We ran r2SCAN on CoP on β-Ga2O3(100) and found that its interfacial energy γ is 1.83 J/m².
We ran r2SCAN on AlN(0001) with a Pb overlayer and found that its interfacial energy γ is 2.00 J/m².
When InGaAs₂(001) with a Ni₂In₃ overlayer is calculated with r2SCAN, the interfacial energy γ is 0.83 J/m².
When AlN(0001̄) with a MgIn overlayer is calculated with r2SCAN, the interfacial energy γ is 1.72 J/m².
When Na on AlGaN2(10-10) is calculated with r2SCAN, the interfacial energy γ is 1.30 J/m².
When AlSb(110) with an YAu overlayer is calculated with r2SCAN, the interfacial energy γ is -0.14 J/m².
When 3C-SiC(001) with a TiCo₃ overlayer is calculated with r2SCAN, the interfacial energy γ is 1.70 J/m².
When β-Ga₂O₃(001) with a LaS overlayer is calculated with r2SCAN, the interfacial energy γ is -1.33 J/m².
We ran r2SCAN on Si(001) with a CoSi overlayer, with Ir segregation and found that its interfacial energy γ is 1.15 J/m².
When CdSe(0001̄) with a La₃In overlayer is calculated with r2SCAN, the interfacial energy γ is -2.99 J/m².
When CuAl2 on GaN(0001) is calculated with r2SCAN, the interfacial energy γ is -0.75 J/m².
We ran r2SCAN on Ga₂AsP(001) with a LaTe overlayer and found that its interfacial energy γ is 0.15 J/m².